compound, space group, case, theory, remark, result, measured
Ho2I2Si, R-3m, -, r²SCAN+D4, -, bulk modulus 25 GPa, -
Sr3GeO, Pnma, start: HSE06, G0W0 from HSE06 (with r²SCAN's spin-orbit coupling added), -, "lowest direct HSE06+G0W0 bandgap with SOC 1.07 eV; smallest vertical gap relative to the band gap E_g, both from HSE06-based G₀W₀ with spin-orbit effects included 0.00 eV", -
ordered Ta0.25Nb0.75Te2, P-6m2, -, r²SCAN+rVV10, the magnetic order is undecided, magnetic moment 0.1 μB per atom, -
Mn2In2O7, Fd-3m, -, r²SCAN+U, -, G-modulus 110 GPa; modulus of elasticity 282 GPa, -
(12-32)-oriented rhombohedral potassium niobate surface, R3m, -, r²SCAN+rVV10, -, γ_surf 1.2 J m-2, -
double perovskite GeLa2MgO6, -, -, HSE06 hybrid DFT, -, calculated minimum direct energy gap 6.12 eV, -
(110)-oriented Ge2N3Na surface, Cmc21, -, r2SCAN meta-GGA, -, valence band maximum below the vacuum level 4.8 eV, -
GePb2Te3, P3m1, -, HSE06 hybrid DFT, -, calculated minimum direct energy gap 1.04 eV, -
rutile hafnium oxide, -, neutral vacant Hf site (Vac_Hf), r2SCAN meta-GGA, -, change in total supercell magnetisation on introducing a vacancy 2 μ_B, -
Co7Ni, Fm-3m, -, r2SCAN meta-GGA, -, E_f 0.0 eV atom⁻¹, -
(021)-oriented Al3Co2La3 surface, Cmcm, -, r2SCAN meta-GGA, -, γ_surf 1.0 J m-2, -
BaPd2Zn3, Cmcm, -, r²SCAN+rVV10, -, density 7.72 g/cc; energy above the lowest-energy combination of other phases 2 meV/atom; atomization energy per atom 3.21 eV atom⁻¹; density of states at the Fermi energy 0.49 per eV per atom, -
ZrTiCo4, F-43m, -, r2SCAN meta-GGA, -, largest site-resolved magnetic moment 1.48 μ_B; saturation magnetisation μ_0M_s 0.60 T; absolute DOS spin polarization at E_F 8 %, -
Al20Gd11InO48, F222, -, r2SCAN meta-GGA, the magnetic order is undecided, magnetic moment 0.1 μB per atom, -
kieserite (MgSO4·H2O), -, -, r²SCAN+rVV10, -, density 2.64 g/cc; energy above the lowest-energy combination of other phases -26 meV/atom; atomization energy per atom 4.49 eV atom⁻¹, density 2.57 g/cm³
Sc2AlSi, Amm2, -, r²SCAN+rVV10, -, G-modulus 60 GPa; modulus of elasticity 147 GPa, -